First-principles data

monoclinic F4HgNa2(001) (C2/m, #12), 5.1 Å film / HSE06 hybrid DFT / mean distance to the nearest neighbour 2.253 Å / distance between the film's outermost nuclei 2.640 Å / shortest distance between two atoms 2.204 Å
Ba5Ga2Bi5 (C2/m), (110) surface, 13.4 Å film / r2SCAN meta-GGA / mean distance to the nearest neighbour 3.086 Å / distance between the film's outermost nuclei 12.71 Å / shortest distance between two atoms 2.665 Å
trigonal Al2C2MoNb3(11-20) (P3m1, #156), 4.6 Å film / r2SCAN meta-GGA / mean distance to the nearest neighbour 2.248 Å / distance between the film's outermost nuclei 3.107 Å / shortest distance between two atoms 2.033 Å
rhombohedral BrClZr (R3m, #160), 2D sheet, 3 layers / r²SCAN+D3(BJ) / mean distance to the nearest neighbour 2.653 Å / height between the outermost atoms 16.89 Å / mean spacing of the layers 6.676 Å
monoclinic Br5Ca4P(010) (C2/m, #12), 6.2 Å film / HSE06 hybrid DFT / mean distance to the nearest neighbour 2.834 Å / distance between the film's outermost nuclei 6.021 Å / shortest distance between two atoms 2.661 Å
rhombohedral CeCsS2(11-20) (R-3m, #166), 4.2 Å film / DFT (PBEsol) / mean distance to the nearest neighbour 2.855 Å / distance between the film's outermost nuclei 2.712 Å / shortest distance between two atoms 2.649 Å
tetragonal Nb2Ru3Y(110) (P4/mmm, #123), 4.4 Å film / r2SCAN meta-GGA / mean distance to the nearest neighbour 2.580 Å / distance between the film's outermost nuclei 2.620 Å / shortest distance between two atoms 2.450 Å
monoclinic Co2Ge3O8(100) (C2/m, #12), 14.3 Å film / HSE06 hybrid DFT / mean distance to the nearest neighbour 1.880 Å / distance between the film's outermost nuclei 12.79 Å / shortest distance between two atoms 1.849 Å
tetragonal Al3NbPd2(101) (P4/mmm, #123), 5.6 Å film / r2SCAN meta-GGA / mean distance to the nearest neighbour 2.558 Å / distance between the film's outermost nuclei 4.752 Å / shortest distance between two atoms 2.472 Å
triclinic BaSn2Te3(010) (P-1, #2), 14.0 Å film / DFT (PBEsol) / mean distance to the nearest neighbour 3.000 Å / distance between the film's outermost nuclei 12.44 Å / shortest distance between two atoms 2.744 Å
tetragonal Al4CoRh5(110) (P4/mmm, #123), 6.3 Å film / DFT (PBEsol) / mean distance to the nearest neighbour 2.516 Å / distance between the film's outermost nuclei 4.354 Å / shortest distance between two atoms 2.478 Å
Hf2Rh2In (P4/mbm), (100) surface, 3.8 Å film / r2SCAN meta-GGA / mean distance to the nearest neighbour 2.695 Å / distance between the film's outermost nuclei 2.619 Å / shortest distance between two atoms 2.601 Å
RbCu2I3 (Pnma), (100) surface, 13.9 Å film / HSE06 hybrid DFT / mean distance to the nearest neighbour 2.817 Å / distance between the film's outermost nuclei 11.73 Å / shortest distance between two atoms 2.630 Å
cubic CaSnSr(110) (F-43m, #216), 8.2 Å film / HSE06 hybrid DFT / mean distance to the nearest neighbour 3.283 Å / distance between the film's outermost nuclei 5.666 Å / shortest distance between two atoms 3.212 Å
orthorhombic CaO3(100) (Aea2, #41), 11.3 Å film / HSE06 hybrid DFT / mean distance to the nearest neighbour 1.661 Å / distance between the film's outermost nuclei 10.08 Å / shortest distance between two atoms 1.425 Å
famatinite-type Ga3InN4(100), 6.9 Å film / HSE06 hybrid DFT / mean distance to the nearest neighbour 1.888 Å / distance between the film's outermost nuclei 6.182 Å / shortest distance between two atoms 1.472 Å
tetragonal Ba3Lu2O6(101) (I4/mmm, #139), 4.2 Å film / HSE06 hybrid DFT / mean distance to the nearest neighbour 2.232 Å / distance between the film's outermost nuclei 3.591 Å / shortest distance between two atoms 2.040 Å
trigonal NiO8Re2 (P-3m1, #164), 2D sheet, 1 layer / r²SCAN+rVV10 / mean distance to the nearest neighbour 1.745 Å / height between the outermost atoms 6.837 Å / lattice constant a 5.664 Å
BaAuIn2Ge (I4mm), (100) surface, 7.0 Å film / r2SCAN meta-GGA / mean distance to the nearest neighbour 2.874 Å / distance between the film's outermost nuclei 5.328 Å / shortest distance between two atoms 2.583 Å
tetragonal Pd8Rh(110) (I4/mmm, #139), 17.4 Å film / r2SCAN meta-GGA / mean distance to the nearest neighbour 2.727 Å / distance between the film's outermost nuclei 15.48 Å / shortest distance between two atoms 2.704 Å
RbAgO2 (Cmcm), (100) surface, 4.6 Å film / HSE06 hybrid DFT / mean distance to the nearest neighbour 2.155 Å / distance between the film's outermost nuclei 2.757 Å / shortest distance between two atoms 1.976 Å
orthorhombic Al4MoRu(010) (Cmmm, #65), 4.2 Å film / DFT (PBEsol) / mean distance to the nearest neighbour 2.572 Å / distance between the film's outermost nuclei 2.563 Å / shortest distance between two atoms 2.561 Å
Hf2RhZn, thin (110)-oriented layer, about 9 Å thick, with Cu for the outermost Rh / DFT (PBEsol) / mean distance to the nearest neighbour 2.734 Å / height between the outermost atoms 7.160 Å / distance from a replaced site to the nearest atom of the rest of the film 2.731 Å
InSbO3 (R-3), sheet, 2 layers / r²SCAN+D3(BJ) / mean distance to the nearest neighbour 2.015 Å / height between the outermost atoms 10.93 Å / mean spacing of the layers 6.706 Å